{"compound": "clean TiN(100) vs. a-Al2O3 with 7.2 OH/nm²", "system": "initial uptake of MoO2Cl2 after the inhibitor 1,2,4-triazole (100 Pa; a full layer wherever it stays), precursor at 10 Pa", "method": "transition-state theory on optB88-vdW//r²SCAN+rVV10 (no better than guessing on published processes)", "remark": "r2SCAN+rVV10 missed its lab check on sticking probabilities; first steps on ideal surfaces, not a film's selectivity; one patch of a glass that a learned potential made; the slab has a lower form; this approach missed its lab check on selectivity", "log10 of the uptake rate on TiN(100) over that on Al2O3 (250 °C)": -14.3}